ordered PbZr0.5Ti0.5O3 [Amm2] by DFT (PBE) (remark: doubtful) -> electron effective mass 0.52 m_e
Bi2Sc4SeTe8 [Cm] by DFT-LDA -> electron effective mass 0.55 m_e
Al2BP3 [P3m1] by r2SCAN meta-GGA -> electron effective mass 0.35 m_e
AlSb [F-43m], +3% biaxial strain in the (110) plane, other dimensions held by mBJ (remark: doubtful) -> electron effective mass 0.10 m_e [experiment: unstrained AlSb (zincblende, F-43m): electron mass 0.39 m_e (X minimum)]